Computed values

gallium nitride, nearest-neighbor Fe$_\text{Ga}$–Li$_\text{i}$ pair, charge 0, spin 2, about Cs symmetry, nucleus: Ga with 4 N at 1.91 to 1.96 Å, 3.06 Å from the atom with the most spin, mean of 2 alike
functional: HSE06
quadrupole coupling eQVzz/h of ⁶⁹Ga: -8.00 MHz
field-gradient asymmetry η: 0.62
net spin on the atom (in its Voronoi cell): 0.009 electrons
net s spin on the atom (in its PAW sphere): 0.002 electrons
net p spin on the atom (in its PAW sphere): 0.003 electrons
net d spin on the atom (in its PAW sphere): 0.003 electrons

beta-gallium oxide, point defect Pt$_\text{Ga}$, charge 0, spin 1/2, on the Ga site with 6 O at a mean 2.00 Å, about C1 symmetry, nucleus: Ga with 6 O at 1.94 to 2.06 Å, 3.1 Å from the atom with the most spin
functional: PBEsol on HSE06 geometries
remark: the sign means little, as η is near 1
quadrupole coupling eQVzz/h of ⁶⁹Ga: 6.59 MHz